Simulation summary

When F on O's site next to O on N's site in Si2N2O in Cmc21 (charge -2) is calculated with r²SCAN (remark: such values missed their lab check), the initial-state N 1s binding-energy shift from the perfect crystal (one atom 3.3 Å from the defect's centre, the lower in value of 2 sorts there) is -1.26 eV, the initial-state N 1s binding-energy shift from the perfect crystal (one atom 3.3 Å from the defect's centre, the higher in value of 2 sorts there) is -1.20 eV, the initial-state O 1s binding-energy shift from the perfect crystal (one atom 3.4 Å from the defect's centre) is -1.46 eV and the initial-state N 1s binding-energy shift from the perfect crystal (one atom 3.6 Å from the defect's centre) is -1.72 eV.
We ran r²SCAN on V_N–Sn_Ga in gallium nitride (GaN) (charge +2) (remark: such values missed their lab check) and found that its initial-state N 1s binding-energy shift from the perfect crystal (mean over 3 atoms 2.6 Å from the defect's centre) is 0.96 eV, its initial-state N 1s binding-energy shift from the perfect crystal (one atom 3.1 Å from the defect's centre) is 1.04 eV, its initial-state N 1s binding-energy shift from the perfect crystal (mean over 3 atoms 3.3 Å from the defect's centre) is 0.97 eV, its initial-state N 1s binding-energy shift from the perfect crystal (mean over 2 atoms 3.7 Å from the defect's centre) is 0.99 eV and its initial-state N 1s binding-energy shift from the perfect crystal (mean over 2 atoms 3.9 Å from the defect's centre) is 0.98 eV.
When Ti on Si's site next to interstitial H in β-Si3N4 in P63/m (charge -1) is calculated with r²SCAN (remark: such values missed their lab check), the initial-state N 1s binding-energy shift from the perfect crystal (mean over 2 atoms 1.8 Å from the defect's centre) is -1.46 eV, the initial-state N 1s binding-energy shift from the perfect crystal (one atom 2.4 Å from the defect's centre, the lower in value of 2 sorts there) is -0.81 eV, the initial-state N 1s binding-energy shift from the perfect crystal (one atom 2.4 Å from the defect's centre, the higher in value of 2 sorts there) is -0.11 eV, the initial-state N 1s binding-energy shift from the perfect crystal (one atom 2.6 Å from the defect's centre) is -0.75 eV, the initial-state N 1s binding-energy shift from the perfect crystal (one atom 2.7 Å from the defect's centre) is -0.86 eV and the initial-state N 1s binding-energy shift from the perfect crystal (mean over 2 atoms 2.9 Å from the defect's centre) is -0.53 eV.
We ran r²SCAN on Pt on Al's site in wurtzite AlN in P63mc (charge -3) (remark: such values missed their lab check) and found that its initial-state N 1s binding-energy shift from the perfect crystal (one atom 2.1 Å from the defect's centre) is -2.15 eV, its initial-state N 1s binding-energy shift from the perfect crystal (one atom 2.2 Å from the defect's centre) is -1.78 eV, its initial-state N 1s binding-energy shift from the perfect crystal (mean over 2 atoms 2.5 Å from the defect's centre) is -2.49 eV and its initial-state N 1s binding-energy shift from the perfect crystal (mean over 2 atoms 3.2 Å from the defect's centre) is -1.47 eV.